crystal; space group; functional; result
TlNCl; Immm; r2SCAN+rVV10; "V_zz(Tl) -6.21 ×10²¹ V/m²; EFG asymmetry (Tl) 0.42; V_zz(N) -11.4 ×10²¹ V/m²; EFG asymmetry (N) 0.04; N quadrupolar coupling constant C_Q (absolute value) 5.65 MHz; highest N NQR frequency 4.28 MHz"
Pd5Ga; C2/m; r²SCAN; "V_zz(Ga) 3.44 ×10²¹ V/m²; EFG asymmetry (Ga) 0.83; Ga quadrupolar coupling constant C_Q (absolute value) 14.2 MHz; highest Ga NQR frequency 7.89 MHz"
In2SnSe4; P-42m; r2SCAN+rVV10; "V_zz(Se) -19.6 ×10²¹ V/m²; EFG asymmetry (Se) 0.30"
CaB4; P4/mbm; r²SCAN; "V_zz(Ca) 1.73 ×10²¹ V/m²; EFG asymmetry (Ca) 0.05; Ca quadrupolar coupling constant C_Q (absolute value) 1.71 MHz; highest Ca NQR frequency 0.366 MHz"
Tl5MnCl8; Cmmm; r2SCAN+U+rVV10; "V_zz(Mn) -3.47 ×10²¹ V/m²; EFG asymmetry (Mn) 0.04; Mn quadrupolar coupling constant C_Q (absolute value) 27.7 MHz; highest Mn NQR frequency 8.30 MHz"
Sr2Pd6ZnB; R-3m; r²SCAN; "V_zz(Sr) 1.09 ×10²¹ V/m²; EFG asymmetry (Sr) 0.00; Sr quadrupolar coupling constant C_Q (absolute value) 8.07 MHz; highest Sr NQR frequency 1.35 MHz; V_zz(Pd) -7.69 ×10²¹ V/m²; EFG asymmetry (Pd) 0.25"
Mo2Si; I4/mcm; r²SCAN; "V_zz(Mo) 4.30 ×10²¹ V/m²; EFG asymmetry (Mo) 0.92; Mo quadrupolar coupling constant C_Q (absolute value) 2.29 MHz; highest Mo NQR frequency 0.613 MHz; V_zz(Si) 3.52 ×10²¹ V/m²; EFG asymmetry (Si) 0.00"
Ti2FeRh; P4/mmm; r²SCAN; "V_zz(Rh) -1.23 ×10²¹ V/m²; EFG asymmetry (Rh) 0.00"